formula, symmetry, functional, result
INaO6Pd, P312, r2SCAN, closest I–O contact distance 1.90 angstrom; closest Pd–O contact distance 2.00 angstrom; closest Na–O contact distance 2.41 angstrom
AuY3, Cmcm, r2SCAN, closest Y–Au contact distance 2.97 angstrom